Calculated properties

Formula; Space group; Case; Functional; Remark; Result
MnNi3TeSe3; R3m, rhombohedral; -; DFT (LDA); doubtful: it includes the strain energy of another functional's geometry; energy of mixing from MnNi3Se4 and MnNi3Te4 in the P-43m structure 0.642 meV/atom
Y4Bi3; I-43d; -; OFR2; -; density of states within about 0.4 eV of the Fermi level 0.971 states/eV per atom
CrMn5Fe2; I4/mmm, tetragonal; neutral Fe antisite on the Mn site (Fe_Mn) (next to 2 Cr, 4 Fe and 6 Mn), supercell of 32 atoms; r2SCAN+rVV10; doubtful: the cell may not be fully relaxed; density of states within about 0.4 eV of the Fermi level 0.840 states/eV per atom
NbPt6Sn; P4/mmm; neutral Pt-on-Nb antisite, 32-atom cell; DFT-HSE06; -; density of states within about 0.4 eV of the Fermi level 0.360 states/eV per atom
Hf4ZrC2N3; I4mm, tetragonal; (110)-oriented surface, thickness t = 4.6 Å; DFT-r2SCAN; doubtful; work function 3.0 eV
BaHfSe3; Cmcm, orthorhombic; (001)-oriented surface, thickness t = 10.4 Å; BEEF-vdW; -; ionization potential 5.0 eV
hP12-WB2; -; -; DFT-HSE06; -; density of states within about 0.4 eV of the Fermi level 0.213 states/eV per atom
Fe2Rh5AuAl4; I4/mmm; -; DFT-PBEsol; -; "density of states within about 0.4 eV of the Fermi level 0.549 states/eV per atom; spin polarisation near the Fermi level -32.21 %; largest spin moment on one atom 3.029 μB"
CaMg5Ga2; C2/m, monoclinic; -; BEEF-vdW; -; density of states within about 0.4 eV of the Fermi level 0.386 states/eV per atom
Ga5BAs6; P1, triclinic; Sb dopant on an As site (Sb_As) (site 5 of 6), site fraction 1/24; r2SCAN+SOC; doubtful: it includes the strain energy of another functional's geometry; substitution energy 0.0 eV
NbWB; Cmcm, orthorhombic; (001)-oriented surface, thickness t = 4.7 Å; r2SCAN+SOC; -; calculated band gap 0.0 eV
Y2NiGe2; C2/m; -; OFR2; -; calculated band gap 0.0 eV
ScNiNO; Pmmm, orthorhombic; neutral N vacancy (V_N), supercell of 32 atoms; DFT-r2SCAN; -; "density of states within about 0.4 eV of the Fermi level 0.251 states/eV per atom; net spin moment of the cell 0.001 μB; largest spin moment on one atom 1.518 μB"
AcTlSe2; R-3m, rhombohedral; (11-20)-oriented surface, thickness t = 6.8 Å; DFT-PBEsol; -; ionization potential 3.8 eV
Sc2IrAl; P4/mmm, tetragonal; neutral Sc antisite on the Al site (Sc_Al), 32-atom cell, chemical potentials of the pure elements; DFT-r2SCAN; -; formation energy 1.6 eV
FeCuAl; P4/nmm, tetragonal; (100)-oriented surface, thickness t = 5.8 Å; DFT-r2SCAN; -; "density of states within about 0.2 eV of the Fermi level 0.391 states/eV per atom; spin polarisation near the Fermi level -20.38 %; largest spin moment on one atom 3.019 μB"
MAX-phase Ti2GaC; -; (10-10)-oriented surface, thickness t = 13.2 Å; DFT-HSE06; -; density of states within about 0.2 eV of the Fermi level 0.358 states/eV per atom
VCuAl; P4/nmm, tetragonal; -; DFT-PBEsol; -; volume 13 Å³ per atom
MgSc2Co; P4/mmm; -; DFT (LDA); -; net magnetic moment 0.1 μB per atom
ordered Sn0.5Ge0.5Se0.625Te0.375; Pm, monoclinic; 2D sheet, 2 ML; r2SCAN+rVV10; doubtful: the cells may differ in a second way, such as a distortion that only some of them made, so their differences needn't come from the stated change; hole mass (harmonic mean over directions) 0.212 m_e
TiNbNi2Zn2; P-3m1, trigonal; -; PET-OMat-S (machine-learned potential); -; formation energy -0.3 eV per atom
V2CS2; P-3m1, trigonal; neutral S antisite on the C site (S_C), supercell of 35 atoms; HSE06+D3(BJ); -; density of states within about 0.4 eV of the Fermi level 0.304 states/eV per atom
SrAu2Ge2; P4/nmm; (110) surface, 8.9 Å film; DFT-HSE06; -; density of states within about 0.2 eV of the Fermi level 0.367 states/eV per atom
IrCo2Cu2Al5; C2/m, monoclinic; (010)-oriented surface, thickness t = 4.0 Å; BLYP; -; density of states within about 0.2 eV of the Fermi level 0.530 states/eV per atom
Sr2BiF2; I4/mmm; (101) surface, 15.5 Å film; r2SCAN+SOC; -; density of states within about 0.2 eV of the Fermi level 0.161 states/eV per atom
HfPo; Fm-3m, cubic; -; DFT-r2SCAN; -; calculated band gap 0.0 eV
CaSe2O5; C2/c, monoclinic; neutral Cu in an interstitial position (Cu_i), supercell of 32 atoms; mBEEF; -; net spin moment of the cell 1 μB
Ag2Zn8Ga; C2/m, monoclinic; (001)-oriented surface, thickness t = 12.7 Å; r2SCAN+rVV10; -; surface energy 1.2 J/m²
CuZrBr6; C2, monoclinic; neutral H in an interstitial position (H_i), supercell of 32 atoms; r2SCAN+D3(BJ)-ATM; -; "net spin moment of the cell 3 μB; largest spin moment on one atom 0.468 μB"
PdV2Te6; -; W dopant on a vanadium site (W_V) in a sheet, site fraction 1/6; DFT-PBEsol; doubtful: the result may have an error that comes from the set-up or the analysis; mean distance from the doped site to its 6 nearest neighbours 2.735 Å
Sn5Ge4Si3; Cm, monoclinic; neutral Ge vacancy (V_Ge) (next to 2 Ge and 2 Si), supercell of 36 atoms; DFT-r2SCAN; -; "mean outward shift of the defect site's first shell of neighbours -0.631 Å; largest shift of a host atom 2.426 Å"
Zr3C2Sn; P63/mmc, hexagonal; Sc dopant on a Zr site (Sc_Zr) (3-fold site), site fraction 1/18; DFT-PBEsol; doubtful; substitution energy 0.2 eV